{"compound": "WRuO4", "space_group": "Cmmm", "system": "(100) surface, 10.2 Å film", "method": "GGA-PBE", "E_surf [J/m2]": 1.5}
{"compound": "ordered Mg0.5Zn0.5O", "space_group": "No. 8", "method": "optB88-vdW", "energy of mixing ΔE_mix (reference states: ZnO and MgO, both in space group P63mc) [meV atom⁻¹]": -17.82}